First-principles data

* K2LiNpS4 (P2/m): HSE06 theoretical band gap 1.69 eV
* C6H5O3N (P21): r2SCAN+rVV10 shifted to the HSE06 gap onset of direct absorption at 1 per μm 3.82 eV, theoretical onset above band gap 0.13 eV, onset of direct absorption at 10 per μm 3.93 eV, direct absorption at 589 nm 0.00 per μm, efficiency of an ideal solar cell 0.5 μm thick by direct absorption 0.2 %
* C8H9NO2 (P21/c): r2SCAN+rVV10 electrons per atom (filled shells, N 2p) 3.2, band centre from the valence band top (filled shells, N 2p) -4.91 eV
* TaV2 Laves phase (Fd-3m): r2SCAN interband ε2 (3 eV) 16, interband ε2 (5 eV) 13
* LiTl2CuCl4 (Fddd): r2SCAN+rVV10 volume 24.4 Å³ per atom
* lithium manganese sulfide (Li6MnS4) (P42/nmc): HSE06 theoretical band gap 3.87 eV
* potassium tantalum bromide (K2TaBr6) (P21/c): r2SCAN+rVV10 shifted to the HSE06 gap theoretical onset above band gap 0.12 eV, onset of direct absorption at 10 per μm 1.37 eV, direct absorption at 589 nm 0.00 per μm, efficiency of an ideal solar cell 0.5 μm thick by direct absorption 11.5 %
* La5PtAg2 (Pbam): r2SCAN nearest neighbours (La–Pt) 2.81 Å, nearest neighbours (La–Ag) 3.13 Å
* calcium nickel rhodium carbide (Ca4Ni2RhC5) (C2/m): r2SCAN elastic constant (C11) 137 GPa, elastic constant (C12) 36.3 GPa, elastic constant (C13) 93.5 GPa, elastic constant (C22) 211 GPa, elastic constant (C23) 44.2 GPa, elastic constant (C33) 108 GPa
* cesium lithium thorium selenide (Cs3LiTh2Se6) (C2/m): r2SCAN+rVV10 mean Bader basin volume (Cs) 38.0 Å³, mean Bader basin volume (Li) 4.7 Å³, mean Bader basin volume (Th) 22.2 Å³, mean Bader basin volume (Se) 40.3 Å³
* SrLaAsO (Pmc21): r2SCAN+rVV10 electrons per atom (filled shells, La 5d) 1.6, band centre from the valence band top (filled shells, La 5d) -2.61 eV, electrons per atom (filled shells, La 4f) 0.2, band centre from the valence band top (filled shells, La 4f) -2.09 eV, electrons per atom (filled shells, As 4s) 1.6, band centre from the valence band top (filled shells, As 4s) -9.35 eV
* Zr-Co-Ru-Ga compound Zr3Co2RuGa3 (P-62m): r2SCAN electrons per atom (filled shells, Ga 4s) 1.1, band centre from the Fermi level (filled shells, Ga 4s) -6.97 eV, electrons per atom (filled shells, Ga 4p) 2.3, band centre from the Fermi level (filled shells, Ga 4p) -2.83 eV
* FeZr6Cl15 (Im-3m): r2SCAN+rVV10 bulk modulus 38 GPa
* magnesium iron aluminum silicide (Mg3FeAl9Si5) (P-62m): r2SCAN colour CIELAB (L*) 81, colour CIELAB (a*) -2, colour CIELAB (b*) -4, colour CIELAB (C*) 5
* Mg-Rh-Ga compound Mg3RhGa2 (Immm): r2SCAN elastic constant (C11) 86.3 GPa, elastic constant (C12) 57.1 GPa, elastic constant (C13) 79.0 GPa, elastic constant (C22) 132 GPa, elastic constant (C23) 30.3 GPa, elastic constant (C33) 111 GPa
* Ba-Pt-Zn compound Ba2Pt2Zn (Immm): r2SCAN wavelength (dip in reflectance) 390 nm, reflectance (dip in reflectance) 39 %
* BaMnO2At (Cmcm): r2SCAN+U+rVV10 field gradient Vzz (At) 26.3 ×10²¹ V/m², field gradient's asymmetry (At) 0.24
* Fe-Co compound Fe6Co (C2/m): r2SCAN field gradient Vzz (Co) 0.74 ×10²¹ V/m², field gradient's asymmetry (Co) 0.68, quadrupole coupling size (Co) 7.56 MHz, highest NQR line (Co) 1.54 MHz
* gadolinium lutetium oxide (Gd7LuO12) (I212121): r2SCAN elastic constant (C44) 67.7 GPa, elastic constant (C55) 68.2 GPa, elastic constant (C66) 69.0 GPa
* chromium uranium sulfide (CrUS4) (P2/m): r2SCAN+rVV10 electron effective mass 6.30 electron masses
* YMg2Au4Zn (R-3m): r2SCAN unscreened plasma energy of free electrons 5.83 eV, least unscreened plasma energy over polarisations 5.46 eV, lowest plasmon 9.91 eV, plasmonic quality −ε1/ε2 at 633 nm 0.67, sunlight absorbed by an opaque piece 29 %, daylight through a 10 nm film 26 %
* TiNb3Mo (Cm): r2SCAN volume 17.2 Å³ per atom
* thallium indium aluminum chloride (TlInAl2Cl8) (R-3): HSE06 theoretical least direct gap 5.20 eV, theoretical band gap with spin-orbit coupling 4.76 eV, theoretical least direct gap with spin-orbit coupling 4.78 eV
* Mo-Ni-Rh compound MoNi14Rh (Amm2): r2SCAN magnetic moment 0.56 μB per atom
* C6H4Br2O (P21/c): r2SCAN+rVV10 formation energy -0.12 eV per atom
* Hf-Au-In compound HfAuIn (F-43m): r2SCAN shifted to the HSE06 gap direct absorption at 589 nm 50 per μm, efficiency of an ideal solar cell 0.5 μm thick by direct absorption 11.6 %
* LiPb2BrCl4 (C2/m): r2SCAN+rVV10 hole mass (at 18° from [101]) 0.86 m_e, hole mass (along b) 1.0 m_e, hole mass (at 4° from [10−1]) 1.7 m_e
* HfZr2Ni2Pd2As4 (Pm): r2SCAN field gradient Vzz (Hf) -9.47 ×10²¹ V/m², field gradient's asymmetry (Hf) 0.69, quadrupole coupling size (Hf) 772 MHz, highest NQR line (Hf) 157 MHz
* C24H20O10S2 (P-1): r2SCAN+rVV10 field gradient Vzz (S) 1.33 ×10²¹ V/m², field gradient's asymmetry (S) 0.50, quadrupole coupling size (S) 2.24 MHz, highest NQR line (S) 1.16 MHz
* Cs3As5O9 (P31m): HSE06 theoretical band gap 4.46 eV
* Cu2Sb-type MnFeAs: r2SCAN field gradient Vzz (As) -2.96 ×10²¹ V/m², field gradient's asymmetry (As) 0.00, quadrupole coupling size (As) 22.3 MHz, highest NQR line (As) 11.1 MHz
* CaY2Pd (P4/mmm): r2SCAN mean Bader charge (Ca) 1.08 e, mean Bader charge (Y) 0.63 e, mean Bader charge (Pd) -2.33 e